Simulation summary

crystal	case	theory	remark	result
pristine Ir(111)	N atom (bonded to 2 C and Si; one of 2 alike) of intact adsorbed SiH2(NEt2)2, coverage 0.63 per nm²	RPBE ΔSCF on r²SCAN+rVV10 geometries	its lab check passed, but had no case like this; at best metastable, as a reacted form is lower	N 1s core-level binding energy (CLBE, Fermi-level reference, aligned to one measured peak) 398.03 eV
bare β-Si3N4(0001)	surface N atom (bonded to 2 Si, and to C of the adsorbate; 0.3 Å below the adsorbate-free surface's top heavy atom) beside intact adsorbed hexafluorobutadiene, coverage 0.67 per nm²	PBEsol ΔSCF on r²SCAN+rVV10 geometries	its lab check passed, but had no case like this; the surface is metastable, as it has a lower form; at best metastable, as a reacted form is lower	N 1s core-level binding energy (CLBE, from the surface's pre-adsorption vacuum level, aligned to one measured peak) 404.54 eV; N 1s binding energy shift relative to the substrate peak 1.73 eV
Si(100)-(2×1):H,OH with one of each on every dimer and all OH along the same edge of the row	N atom (in C3HCoNO4; bonded to H, O and Co, and to Si of the surface) of reacted Co(CO)3(NO) (turned into C3HCoNO4 (with H from the slab, on Si)), coverage 0.85 per nm²	HSE06 ΔSCF on r²SCAN+rVV10 geometries	its lab check passed, but had no case like this; the surface is metastable, as it has a lower form; other products may be lower; less sure, as electrons probably drifted into a level that the hole pulls down	N 1s core-level binding energy (CLBE, from the surface's pre-adsorption vacuum level, aligned to one measured peak) 404.69 eV
amorphous HfO2 between TiN(001) electrodes	N atom (bonded to 3 Hf at 2.03 to 2.15 Å and 1 Ti at 2.14 Å; 0.1 Å from the defect's centre; 2.1 Å into the amorphous HfO2 from the electrode's outer plane) at an O vacancy (2.2 Å into the amorphous HfO2 from the electrode's outer plane) in a stack	PBEsol ΔSCF on r²SCAN geometries	atoms' shifts narrowly missed their lab check; one small model of the interface; the stack has a lower, rebuilt form; includes a wider rearrangement of the stack; atoms move off their sites	N 1s XPS peak position in binding energy (EF = 0, calibrated to one measured peak) 396.97 eV; N 1s BE shift vs. the mean BE inside the defect-free electrode -0.39 eV; initial-state contribution to the N 1s core-level shift relative to the mean line position inside the electrode without the defect -0.89 eV; screening term of ΔBE(N 1s) vs. avg. BE inside the electrode without the defect 0.50 eV
hydroxylated monoclinic HfO2(001), with 7.6 bridging OH per nm²	N atom (in C9H17N2Zr; bonded to 2 C and Zr, and to Hf of the surface; one of 2 alike) of the adsorbed product of the step O-H* + ZrCp(NMe2)3 → O-Zr(C5H5)(NMe2)2* + HNMe2, coverage 0.95 per nm²	HSE06 ΔSCF on r²SCAN+rVV10 geometries	its lab check passed, but had no case like this; the product may have lower forms	N 1s core-level binding energy (CLBE, from the surface's pre-adsorption vacuum level, aligned to one measured peak) 402.83 eV
bare Ru(0001)	N atom (bonded to C and W, and to 2 Ru of the surface) of intact adsorbed W(NtBu)2(NMe2)2, coverage 0.63 per nm²	RPBE ΔSCF on r²SCAN+rVV10 geometries	its lab check passed, but had no case like this; partly dissociated, with a bond stretched by over 18%; at best metastable, as a reacted form is lower	N 1s core-level binding energy (CLBE, Fermi-level reference, aligned to one measured peak) 397.18 eV
bare wurtzite ZnO(10-10) surface	N atom (in C2H6N; bonded to 2 C, and to 2 Zn of the surface) of the adsorbed product of the step ZrCp(NMe2)3 → Zr(C5H5)(NMe2)2* + NMe2*, coverage 0.75 per nm²	PBEsol ΔSCF on r²SCAN+rVV10 geometries	its lab check passed, but had no case like this; the product may have lower forms	N 1s core-level binding energy (CLBE, from the surface's pre-adsorption vacuum level, aligned to one measured peak) 403.07 eV
clean GaAs(110) slab	N atom (bonded to 2 C and Si) of intact adsorbed SiMe2(NMe2)2, coverage 0.74 per nm²	r²SCAN ΔSCF on r²SCAN+rVV10 geometries	its lab check passed, but had no case like this	N 1s core-level binding energy (CLBE, from the surface's pre-adsorption vacuum level, aligned to one measured peak) 403.83 eV
amorphous InGaZnO4 bearing 6.9 OH groups per square nanometer	N atom (in C8H19N2Ta; bonded to C and Ta) of the adsorbed product of the step O-H* + O-Ta(NtBu)(NEt2)2* → (O)2Ta(NtBu)(NEt2)* + HNEt2 (earlier: Ta(NtBu)(NEt2)3 binds at O-H and loses NEt2 as HNEt2), coverage 0.86 per nm²	PBEsol ΔSCF on r²SCAN+rVV10 geometries	its lab check passed, but had no case like this; one small patch, and a learned potential made the glass; the surface is metastable, as it has a lower form; the product may have lower forms	N 1s core-level binding energy (CLBE, from the surface's pre-adsorption vacuum level, aligned to one measured peak) 400.98 eV
clean TiN(100) slab	N atom (bonded to H and 2 C, and to Ti of the surface) of intact adsorbed HNEtMe, coverage 0.86 per nm²	r²SCAN ΔSCF on r²SCAN+rVV10 geometries	its lab check passed, but had no case like this; the hole is probably overscreened in this small cell	N 1s core-level binding energy (CLBE, Fermi-level reference, aligned to one measured peak) 401.01 eV; N 1s binding energy shift relative to the substrate peak 3.79 eV; relaxation contribution to the N 1s chemical shift with respect to the substrate peak 1.86 eV
pristine W(110)	N atom (bonded to 2 H, and to 2 W of the surface) of intact adsorbed NH2, coverage 0.88 per nm²	RPBE ΔSCF on r²SCAN+rVV10 geometries	its lab check passed, but had no case like this; at best metastable, as a reacted form is lower	N 1s core-level binding energy (CLBE, Fermi-level reference, aligned to one measured peak) 398.25 eV
bare Mo(110)	N atom (bonded to 2 C and Hf) of intact adsorbed Hf(NEtMe)4, coverage 0.65 per nm²	RPBE ΔSCF on r²SCAN+rVV10 geometries	its lab check passed, but had no case like this; the hole is probably overscreened in this small cell; a charge-transfer final state, so the main line may lie higher	N 1s core-level binding energy (CLBE, Fermi-level reference, aligned to one measured peak) 398.15 eV
clean AlN(10-10) slab	surface N atom (bonded to 3 Al, and to Si of the adsorbate; 0.2 Å above the adsorbate-free surface's top heavy atom) beside the adsorbed product of the step Si2Cl6 → SiCl3* + SiCl3* (SiCl3 = trichlorosilyl), coverage 1.08 per nm²	PBEsol ΔSCF on r²SCAN+rVV10 geometries	its lab check passed, but had no case like this; the product may have lower forms	N 1s core-level binding energy (CLBE, from the surface's pre-adsorption vacuum level, aligned to one measured peak) 402.80 eV; N 1s binding energy shift relative to the substrate peak 1.45 eV
clean GaN(10-10) slab	surface N atom (bonded to H and 3 Ga; level with the adsorbate-free surface's top heavy atom) beside the adsorbed product of the step NH3 → NH2* + H* (NH3 dissociates at a bond to H), coverage 1.01 per nm²	r²SCAN ΔSCF on r²SCAN+rVV10 geometries	its lab check passed, but had no case like this; the product may have lower forms	N 1s core-level binding energy (CLBE, from the surface's pre-adsorption vacuum level, aligned to one measured peak) 402.89 eV; N 1s binding energy shift relative to the substrate peak 1.10 eV; initial-state N 1s chemical shift referenced to the substrate signal 0.39 eV; relaxation contribution to the N 1s chemical shift with respect to the substrate peak 0.71 eV
dehydrated a-SiO2 surface carrying free OH groups (1.4 per nm²) alongside strained, exposed Si atoms	N atom (bonded to 2 C and Zr, and to Si of the surface) of intact adsorbed Zr(NEtMe)4, coverage 0.69 per nm²	PBEsol ΔSCF on r²SCAN+rVV10 geometries	its lab check passed, but had no case like this; one small patch, and a learned potential made the glass; the surface is metastable, as it has a lower form; at best metastable, as a reacted form is lower	N 1s core-level binding energy (CLBE, from the surface's pre-adsorption vacuum level, aligned to one measured peak) 404.60 eV
pristine Pt(111)	N atom (in NH; bonded to H, and to 3 Pt of the surface) of the adsorbed product of the step NH2* → NH* + H* (earlier: NH2 is adsorbed alone), coverage 0.94 per nm²	RPBE ΔSCF on r²SCAN+rVV10 geometries	the program warned about the relaxation's electronic state; the product may have lower forms	N 1s core-level binding energy (CLBE, Fermi-level reference, aligned to one measured peak) 398.14 eV
clean monoclinic ZrO2(-111) surface	N atom (bonded to H, N and C) of intact adsorbed benzotriazole, coverage 0.75 per nm²	PBEsol ΔSCF on r²SCAN+rVV10 geometries	its lab check passed, but had no case like this	N 1s core-level binding energy (CLBE, from the surface's pre-adsorption vacuum level, aligned to one measured peak) 407.48 eV
bare NiSi(010), in the setting Pnma, whose b is the shortest axis	N atom (in C2H6N; bonded to 2 C, and to Si of the surface) of reacted Sn(NMe2)4 (split into C6H18N3Sn (on Ni and Si) and C2H6N (on Si)), coverage 0.44 per nm²	RPBE ΔSCF on r²SCAN+rVV10 geometries	its lab check passed, but had no case like this; the thin slab distorts; the surface is metastable, as it has a lower form; other products may be lower	N 1s core-level binding energy (CLBE, Fermi-level reference, aligned to one measured peak) 398.26 eV
hydroxylated anatase TiO2(001), with 4.7 terminal OH per nm²	N atom (in C6H16N, which has no bond to the surface; bonded to H and 3 C; donating an H bond to O) of reacted NEt3 (turned into C6H16N (with H from the slab, with no bond to the surface)), coverage 0.78 per nm²	HSE06 ΔSCF on r²SCAN+rVV10 geometries	the real surface's full reconstruction is left out; other products may be lower	N 1s core-level binding energy (CLBE, from the surface's pre-adsorption vacuum level, aligned to one measured peak) 407.37 eV
pristine Ta(110)	N atom (in C6H18HfN3; bonded to 2 C and Hf) of the adsorbed product of the step Hf(NMe2)4 → Hf(NMe2)3* + NMe2*, coverage 0.81 per nm²	r²SCAN ΔSCF on r²SCAN+rVV10 geometries	its lab check passed, but had no case like this; the product may have lower forms; the hole is probably overscreened in this small cell; a charge-transfer final state, so the main line may lie higher	N 1s core-level binding energy (CLBE, Fermi-level reference, aligned to one measured peak) 398.22 eV
amorphous HfO2 on amorphous InGaZn4O7	added N atom (bonded to 1 O at 1.51 Å, 1 Ga at 1.93 Å, 1 Zn at 2.14 Å and 1 Hf at 2.34 Å; 0.2 Å into the amorphous HfO2 from the interface) at an O vacancy with added N (charge +1; 0.2 Å into the amorphous HfO2 from the interface) in a stack	PBEsol ΔSCF on HSE06 geometries	atoms' shifts narrowly missed their lab check; one small model of the interface	core-level N 1s binding energy (on a scale that puts the mean O 1s line of the amorphous HfO2 at 531 eV, calibrated to one measured line of each element) 399.66 eV
amorphous Al2O3 bearing 7.2 OH groups per square nanometer	N atom (bonded to 2 C and Ta; one of 3 alike) of intact adsorbed Ta(NtBu)(NEt2)3, coverage 0.45 per nm²	HSE06 ΔSCF on r²SCAN+rVV10 geometries	its lab check passed, but had no case like this; one small patch, and a learned potential made the glass; the surface is metastable, as it has a lower form; at best metastable, as a reacted form is lower	N 1s core-level binding energy (CLBE, from the surface's pre-adsorption vacuum level, aligned to one measured peak) 402.21 eV
pristine Cu(111)	N atom (in C6H18N3Sn; bonded to 2 C and Sn, and to Cu of the surface) of reacted Sn(NMe2)4 (split into C6H18N3Sn (on Cu) and C2H6N (on Cu)), coverage 0.67 per nm²	RPBE ΔSCF on r²SCAN+rVV10 geometries	its lab check passed, but had no case like this; other products may be lower	N 1s core-level binding energy (CLBE, Fermi-level reference, aligned to one measured peak) 397.96 eV
bare Ge(100) slab with p(2×2) dimer buckling	N atom (in C6H18N3Sn; bonded to 2 C and Sn, and to Ge of the surface; one of 2 alike) of the adsorbed product of the step Sn(NMe2)4 → Sn(NMe2)3* + NMe2*, coverage 0.78 per nm²	PBEsol ΔSCF on r²SCAN+rVV10 geometries	its lab check passed, but had no case like this; the product may have lower forms	N 1s core-level binding energy (CLBE, from the surface's pre-adsorption vacuum level, aligned to one measured peak) 404.05 eV